Computed values

compound & system & functional & remark & ΔE$_{removal}$ at the most favorable site found, with any ligands drawn from the surface [eV] \\
\hline
initially bare Mo(100), after adsorbing 10.1 Cl per nm² & removal of one surface atom as MoCl5(g), 0.79 nm² cell & r2SCAN+rVV10 & not checked against measurements; an upper bound; r2SCAN+rVV10's magnetism here may be an artefact & 9.16 \\
H adsorbed on clean Si(100)-p(2×2) with tilted dimers, 1.7 atoms/nm² & removal of one surface atom as SiH2(g), surface area of 1.18 nm² per cell & r2SCAN+rVV10 & not checked against measurements; an upper bound & 6.50 \\
Br adsorbed on clean Ru(0001), coverage 11.9 nm⁻² & removal of one surface atom as RuBr2(g), surface area of 0.76 nm² per cell & r2SCAN+rVV10 & not checked against measurements; a rebuilt layer, which a real surface needn't reach; an upper bound & 2.33 \\
rearranged form of fluorinated rutile TiO2(110), with terminal F and bridging F, after replacing 3.5 O per nm² by 2 F each & removal of one surface atom as TiF4(g), surface area of 1.15 nm² per cell & rev-vdW-DF2//r2SCAN+rVV10 & not checked against measurements; a rebuilt layer, which a real surface needn't reach; an upper bound; sensitive to the slab's thickness & 1.04 \\
rearranged form of hydroxylated hexagonal La2O3(0001), with OH, after adsorbing 3.3 HF per nm² & removal of one surface atom as H2O(g), 1.20 nm² cell & r2SCAN+rVV10 & not checked against measurements; a rebuilt layer, which a real surface needn't reach; an upper bound & 1.32 \\
originally bare AlN(10$\bar{1}$0) in which 1.1 N per nm² were replaced by 3 F apiece & removal of one surface atom as AlF3(g), surface area of 0.93 nm² per cell & r2SCAN+rVV10 & not checked against measurements; an upper bound & 8.42 \\
initially bare Al(111), after adsorbing 3.6 Cl per nm² & removal of one surface atom as AlCl(g), 0.83 nm² cell & RPBE//r2SCAN+rVV10 & not checked against measurements; a rebuilt layer, which a real surface needn't reach; an upper bound & 1.47 \\
initially bare RuAl(110), after adsorbing 12.0 H per nm² & removal of one surface atom as AlH3(g), 1.00 nm² cell & rev-vdW-DF2//r2SCAN+rVV10 & not checked against measurements; an upper bound; r2SCAN+rVV10's magnetism here may be an artefact & 6.14 \\